First-principles data

compound	space group	system	theory	remark	result	lab value
Hf2ZrTi2N5	I4/mmm	-0.75% biaxial strain in the (001) plane	DFT-LDA	-	density of electronic states g(E) within roughly 0.2 eV on either side of the Fermi level 0.376 states/eV per atom	-
SnTiS2Se2	#12	uniaxially strained by +2% along [010]	PBE+D3(BJ)	-	density of electronic states g(E) within roughly 0.2 eV on either side of the Fermi level 0.272 states/eV per atom; strain-induced change in total energy 2.332 meV atom⁻¹; uniaxial stress (tension positive) 1.756 GPa	-
AgSbCl4	#2	-	DFT (PBE)	-	density of electronic states g(E) within roughly 0.2 eV on either side of the Fermi level 0.602 states/eV per atom	-
GeIn2S2Te2	#119	-	DFT (PBE)	-	density of electronic states g(E) within roughly 0.2 eV on either side of the Fermi level 0.253 states/eV per atom	-
L12 Pt3Fe	Pm-3m	-	DFT (PBEsol)	not the ground state	density of electronic states g(E) within roughly 0.2 eV on either side of the Fermi level 1.125 states/eV per atom; mean Fermi speed 2.985 10⁵ m/s; spin polarization near the Fermi level -35.43 %; maximum local spin moment 3.267 μ_B	ordered moment 3.3 μB (Cu3Au type, for Fe, 0 K, saturation moment)
Sn2Zn3Cu	#25	(100) in-plane biaxial strain of +1.5%	DFT (PBEsol)	-	density of electronic states g(E) within roughly 0.2 eV on either side of the Fermi level 0.307 states/eV per atom; average in-plane normal stress (+ tensile, − compressive) 2.020 GPa	-
NbSF2	#123	-	revPBE	-	density of electronic states g(E) within roughly 0.2 eV on either side of the Fermi level 0.505 states/eV per atom; mean Fermi speed 4.662 10⁵ m/s; Hill-averaged shear modulus G_H 44.19 GPa; polycrystalline Young's modulus (Hill) 115.6 GPa; C11 236.3 GPa; C12 17.53 GPa	-
SiC	P-6m2	-	DFT-LDA	-	density of electronic states g(E) within roughly 0.2 eV on either side of the Fermi level 0.287 states/eV per atom; mean Fermi speed 10.71 10⁵ m/s	-
Zr4CN3	#221	-	DFT-LDA	-	density of electronic states g(E) within roughly 0.2 eV on either side of the Fermi level 0.292 states/eV per atom	-
Si5C3Ge2	#44	1.5 GPa	r2SCAN meta-GGA	-	density of electronic states g(E) within roughly 0.2 eV on either side of the Fermi level 0.161 states/eV per atom	-
Cu7Co	Pmmm	on the lattice of Fe7Co	DFT (PBE)	-	density of electronic states g(E) within roughly 0.2 eV on either side of the Fermi level 0.544 states/eV per atom; spin polarization near the Fermi level -39.95 %; maximum local spin moment 1.372 μ_B	-
ReMoS4	#187	keeping the MoReSe4 lattice	r2SCAN meta-GGA	-	density of electronic states g(E) within roughly 0.2 eV on either side of the Fermi level 0.419 states/eV per atom	-